Calculated properties

r²SCAN gives an O atom (bonded to 1 In, 1 Ga and 2 Zn; 2.69 Å from the defect) at an O vacancy holding two H (charge +2; as one H on metal and a hydroxyl; the missing O was bonded to 1 In and 2 Ga; nearest metals Ga at 1.7 Å, In at 2.2 Å, Ga at 2.5 Å, Zn at 3.0 Å and Ga at 3.5 Å) in low-density amorphous structure of InGaZnO₄ at 5.53 grams per cubic centimetre (remark: such values missed their lab check; a learned potential made the glass) a ¹⁷O QCC (C_Q) of 1.24 MHz and a quadrupole asymmetry parameter η of 0.78.